compound  space group  case  method  computed energy gap [eV]  experiment
BiSbSeTe2  -  nanosheet, bilayer, parallel stacking, Te over Se  PBE+D3(BJ)  0.42  -
AlGaPAs  P-4m2, #115  4/4 SL  HSE06@PBE  1.78  -
InGaAl2N4  I-4, #82  3/3 SL  DFT (r2SCAN)  2.31  -
Sc2TaNbO8  Cmmm, #65  2/2 SL  DFT (r2SCAN)  2.71  -
TiSnSe2S2  P3m1, #156  2/2 SL  PBE0  1.44  -
NaMgSb  P4/nmm  -  PBEsol0  2.26  -
In6AsPSb4  P3m1, #156  2/2 SL  hybrid DFT (HSE06)  0.00  -
CdSc2Se4  -  nanosheet, bilayer, 180° twist, Se on top of Sc  DFT-PBEsol  1.01  -
InGaTe2  -  sheet  PBE0+D3(BJ)-ATM  2.77  -
HfSnGeSiO8  I-4, #82  1/1 SL  AM05  2.59  -
ZrTi2VSi2Ge2  Pmmm, #47  2/2 SL  RPBE  0.00  -
HfZrTi2Nb2N6  P3m1, #156  1/1 SL  DFT-PBE  0.00  -
Zn2SSe  Pmc21  -  PBE+D3  1.56  -
WS2  -  nanosheet, bilayer, parallel stacking, S over W  DFT (LDA)  1.38  -
GeBiSbS4  -  sheet, two layers, turned 180°, S over a deeper S  DFT (LDA)  0.00  -
CsRbCu2S4  Amm2, #38  3/3 SL  r²SCAN+D3(BJ)  1.05  -
MoTe2  -  nanosheet  LDA (VWN)  1.13  -
InAlGaN3  Pmm2, #25  2/2 SL  PBEsol+D3(BJ)  1.09  -
InGaSeTe  -  nanosheet  HSE06@PBE  2.39  -
HgGeSe2  -  nanosheet  HSE06@PBE  0.69  -
InSbSeTe2  -  nanosheet  HSE06@PBE  1.05  -
MoSTe  -  sheet  optB88-vdW  0.79  -
HfTe2  -  nanosheet, bilayer, 180° twist, Te on top of Hf  DFT (LDA)  0.00  -
InGaSe2  -  nanosheet  hybrid DFT (HSE06)  2.47  -
In4Ga2Sb3As3  Pmn21  2 + 2 superlattice  DFT (LDA)  0.00  -
ScCdInC2  P-4m2, #115  -  hybrid DFT (HSE06)  1.02  -
SnPbS2  P2_1/m, #11  4/4 SL  MS2  0.94  SnPbS2 (Pnma): optical gap = 1.05 eV
Pb3CdTe2Se2  P2_1/m, #11  2/2 SL  HSE06@PBE  0.87  -
Bi2SeTe2  -  sheet, two layers, parallel, Te over Te  HSE06@PBE  0.98  -
GaTe  -  nanosheet, two stacked monolayers, same orientation, tellurium over hollow sites  HSEsol  1.42  -
ZnAl2S4  -  sheet, two layers, parallel, S over a deeper S  vdW-DF-cx  0.00  -
Bi2Te3  -  nanosheet, 2L, θ = 0°, Te aligned over a deeper Te atom  PBE+D3(BJ)  0.55  -